DFT results

The Mn_{Ga}-P_{N} associate in hexagonal GaN (charge 0, spin 2, about C3v symmetry, nucleus: Ga with 4 N at 1.92 to 1.96 Å, 3.25 Å from the atom with the most spin, mean of 6 alike) was studied in HSE06, where its nuclear quadrupole coupling constant (NQCC) of gallium-69 equals -7.59 MHz, its η equals 0.72, its site spin magnetisation (Voronoi-cell integration) equals 0.010 electrons, its s-projected spin magnetization within the atom's PAW sphere equals 0.003 electrons, its integrated p spin density inside the atomic PAW sphere equals 0.005 electrons and its atomic d spin population ρd (PAW sphere) equals 0.003 electrons.